Calculated properties

| formula | symmetry | system | functional | remark | me* [m0] |
|---|---|---|---|---|---|
| wolframite InTaO4 | - | +2% equibiaxial strain in (010), other strain components zero | mBJ | - | 1.20 |
| Nb3TeI7 | P3m1 | - | rev-vdW-DF2 | - | 0.79 |
| hexagonal Ge2Bi2Te5 | - | ε_biax = -2.4% in the (0001) plane | PBEsol | - | 0.16 |
| K2FeSe2O6 | No. 166 | - | r2SCAN | doubtful | 7.58 |
| double perovskite Sr2NiWO6 | No. 87 | uniaxial ε_[001] = +2%, ε⊥ = 0 | r2SCAN | doubtful | 0.87 |
| SiC2N4 | Pn-3m | +2% biaxial strain in the (001) plane | HSE06 | doubtful | 1.39 |
| Mg2Ti2Ir2InAl | No. 115 | ε_biax = -0.5% in the (001) plane | PBEsol | doubtful | 2.33 |
| PdS2Br6 | P-1 | - | GLLB-SC | doubtful | 0.81 |
| K3TeO3F3 | R3 | -3% biaxial strain in the (0001) plane | HSE06 | - | 0.68 |
| KSnAs | No. 186 | +2% equibiaxial strain in (10-10), other strain components zero | SCAN | - | 0.11 |
| InAl3STe5 | No. 8 | - | BEEF-vdW | - | 0.43 |
| HfZr2Se6 | No. 163 | ε_biax = +1% in the (0001) plane | GLLB-SC | - | 0.58 |
| GaAlBP3 | No. 8 | - | AK13 | - | 0.39 |
| Sr3N2 | No. 12 | - | PBEsol | - | 0.23 |
| C2H8FN4O4P | No. 9 | uniaxial ε_[001] = -2.4%, ε⊥ = 0 | r2SCAN+D3(BJ) | doubtful | 3.38 |
| C6H2F4O2 | No. 14 | ε_biax = +3% in the (010) plane | r2SCAN+D3(BJ) | - | 0.62 |
| GaVO4 | No. 63 | - | PBEsol | - | 2.89 |
| LaSeCl | No. 59 | constrained to the YSeCl lattice | rev-vdW-DF2 | doubtful | 0.97 |
| KCNS | Pbcm | +3% uniaxial strain along [100] | PBEsol | - | 0.85 |
| Sr4PbSe5 | No. 139 | constrained to the Sr4PbS5 lattice | LAK | - | 0.21 |
| Ca2AgBiSe4 | No. 10 | - | PBEsol | doubtful | 0.24 |
| Sn2ZrPbO6 | No. 99 | at a pressure of 7.5 GPa | PBEsol | - | 0.32 |
| CaTiPb2O6 | P4mm | - | r2SCAN | - | 0.38 |
| TeOBr4 | No. 87 | - | HSE06 | - | 0.57 |